Simulation summary

Compound	Space group	System	Functional	Remark	Result	measured
Ta2RuNiSi2	R3m, #160	-	MACE-MPA-0 (machine-learned potential)	-	wavenumber of the lowest-lying optical phonon at the Brillouin zone centre (negative if imaginary) 83.03 cm^-1	-
Ta4Ru	C2/m, #12	-	HISS	-	calculated energy band gap 0.00 eV	-
Nb2Pt	I4/mcm	(101) surface, 6.0 Å film	HISS	-	calculated energy band gap 0.00 eV	bulk Nb2Pt (P42/mnm): band gap 0 eV (a metal, no gap)
Ca2Ag5Zn2	P4/mmm, #123	neutral antisite zinc on the calcium sublattice (12-fold site), pure-element reservoirs, 36-atom supercell	WC	doubtful: it includes the strain energy of another functional's geometry	formation enthalpy 0.88 eV	-
half-Heusler NaCdAs	-	-	DFT (LDA)	-	calculated HOMO-LUMO energy gap ΔEHL 0.000 eV	-
Hf4Se	-	(100) surface slab, thickness ~8 Å, Ti replacing the outermost Hf atoms	DFT (PBEsol)	-	net magnetic moment μ 0.26 Bohr magnetons per atom	-
Zr3Pt5	P4/mmm, #123	tantalum dopant on a zirconium site (14-fold site), substituted fraction x = 1/12	DFT (r2SCAN)	-	lattice constant a 3.491 Å; unit-cell edge length c 11.61 Å; average distance from the dopant site to its 14 nearest neighbors 3.005 Å; relative change in volume per atom -0.613 %	-
ordered VTa0.5Nb0.5O4	Cmm2, #35	neutral antisite niobium on the vanadium sublattice (site 2 of 2), 24-site supercell	DFT (r2SCAN)	-	electronic density of states near the Fermi level (within about 0.4 eV) 0.268 states/eV per atom; spin polarization around the Fermi energy 71.42 %; M_tot per cell 8.001 Bohr magnetons; largest atomic spin magnetic moment 2.228 Bohr magnetons	-
LaZnSi	I-4m2, #119	(100) facet, 6.3 Å thick film	DFT (PBEsol)	-	work function Φ 3.38 eV	-
Hf3TaNb3C7	Cm, #8	neutral hafnium vacancy (site 3 of 3), pure-element reservoirs, 42-atom supercell	rev-vdW-DF2	doubtful: it includes the strain energy of another functional's geometry	formation enthalpy 7.06 eV	-
Cd6S5Se	C222, #21	-	PET-OMAD-S (machine-learned potential)	-	incompressibility 59 GPa	-
Nb8Mo	I4/mmm, #139	(110) facet, 13.8 Å thick film	DFT (r2SCAN)	-	specific surface energy 2.26 J/m^2	-